Simulation summary

Formula  Space group  Case  Theory  Remark  Result  expt.
TaNiB  Cmcm  (001) surface, 6.1 Å film  DFT-r2SCAN  -  surface energy 3.29 J/m2  -
Zr3PtCu2Al3  P-62m  -  MACE-MPA-0 (machine-learned potential)  -  bulk modulus 115 GPa  -
La₃RhIn₃Sn₂  P6̄2m  -  DFT-HSE06  -  density of states within about 0.2 eV of the Fermi level 0.299 states/eV per atom  -
YCo₂Zn  R3m  -  DFT-PBEsol  -  lowest optical phonon at the zone centre (negative if imaginary) 114.9 cm⁻¹  -
Ca3AuSn3Ge2  P-62m  (10-10) surface, 13.0 Å film  DFT-PBEsol  -  surface energy 0.62 J/m2  -
Mn₃Rh  -  thin (111)-oriented layer, thickness ≈ 8 Å, Ir substituted for the outermost Mn  optPBE-vdW  -  work function 5.32 eV  -
CrMoAg₆S₈  Amm2  -  DFT-r2SCAN  doubtful: it includes the strain energy of another functional's geometry  energy of mixing from CrAg3S4 and MoAg3S4 in the I-42m structure -31.99 meV/atom  -
delta′-NbN  -  F_N, doped with 12.5% fluorine  DFT-HSE06  -  density of states within about 0.4 eV of the Fermi level 0.246 states/eV per atom  -
YMnPdSi2  -  (100) film, about 8 Å thick  DFT (LDA)  -  work function 4.16 eV  -
MgRh₄Zn₃  R3̄m  (112̄0) facet, 8.5 Å thick film  DFT-HSE06  doubtful: it includes the strain energy of another functional's geometry  surface energy 1.77 J/m2  -
L12 TiIr₃  Pm3̄m  In_Ti, substituted fraction x = 1/8  DFT-HSE06  -  substitution energy 3.57 eV  -
KHS  R3m  (112̄0) facet, 12.3 Å thick film  DFT-HSE06  -  theoretical smallest direct gap 4.072 eV  -
NaBaHfNbO₆  F4̄3m  -  DFT-r2SCAN  -  lattice constant a 8.129 Å  -
LaY₂ScIn₄  R3̄m  (112̄0) facet, 13.1 Å thick film  DFT-HSE06  doubtful: it includes the strain energy of another functional's geometry  surface energy 0.89 J/m2  -
Pb₃SnSe₂Te₂  Cm  (010) facet, 4.4 Å thick film  DFT (LDA)  doubtful: it includes the strain energy of another functional's geometry  surface energy 0.33 J/m2  -
CaRhN  P4/mmm  Cl_N, substituted fraction x = 1/8  WC  -  density of states within about 0.4 eV of the Fermi level 0.450 states/eV per atom  -
MnPb2  I4/mcm  -  DFT-PBEsol  not the ground state  density of states within about 0.4 eV of the Fermi level 0.770 states/eV per atom; spin polarisation near the Fermi level -28.77 %; largest spin moment on one atom 3.224 μB  -
MgIr₈  -  thin (110)-oriented layer, thickness ≈ 12 Å, indexed as {100} in the underlying cubic cell, Pt substituted for the outermost Ir  HISS  -  density of states within about 0.2 eV of the Fermi level 0.724 states/eV per atom  -
Li₂IrBr₆  P3̄1m  -  vdW-DF2  -  magnetic moment 0.05 μB/atom  -
stannite Cu₂ZnSnSe₄  -  In_Cu, substituted fraction x = 1/10  r2SCAN+SOC  doubtful  substitution energy 0.51 eV  -
β-GaS  P63/mmc  Ni substituting for S, 1 in 16  DD-RSH-CAM  -  theoretical widest gap near the Fermi level 2.043 eV; theoretical gap between filled and empty levels 2.043 eV  undoped GaS (P63/mmc): band gap = 2.5 eV
La2Pd3AgP4  P-4m2  As substituting for P (site 3 of 3), 25% As  HISS  -  density of states within about 0.4 eV of the Fermi level 0.247 states/eV per atom  -
Ti2PtAgAl2  P-6m2  (11-20) surface, 4.4 Å film  HSE03  -  density of states within about 0.2 eV of the Fermi level 1.050 states/eV per atom  -
Cr₂CoB₂  P4/mbm  neutral V_Co, simulation box of 40 atoms  PBEsol+DMFT  -  largest lasting moment of a d shell in the paramagnet 0.556 μB; largest instantaneous moment of a d shell 2.002 μB  -
Sc₅Rh₆Ga  Immm  (001) facet, 13.3 Å thick film  DFT-PBEsol  -  surface energy 1.91 J/m2  -
ZrV₂Ga₄  I4/mmm  (101) facet, 8.0 Å thick film  PET-OMat-S (machine-learned potential)  -  surface energy 1.40 J/m2  -
Mg₂NbPd₃  P4/mmm  (110) facet, 8.2 Å thick film  DFT-PBEsol  -  work function 4.23 eV  -
AsP  C2/m  freestanding sheet, 3L  DFT-PBEsol  -  electron affinity 4.51 eV  -
Lu₃Ru₂Ni  P4/mmm  -  PET-OMat-S (machine-learned potential)  -  volume 18.2 Å³/atom  -
RbCuTe₃  C2/c  (001) facet, 11.5 Å thick film  optB88-vdW  -  density of states within about 0.2 eV of the Fermi level 0.455 states/eV per atom  -
PdAu₃  Pmm2  neutral V_Pd, gold-rich, 32 atoms/cell  DFT-HSE06  doubtful: it includes the strain energy of another functional's geometry  formation energy 0.74 eV  -
HgZn5S6  P3m1  -  DFT-r2SCAN  -  lattice constant a 3.856 Å; lattice constant c 19.14 Å  -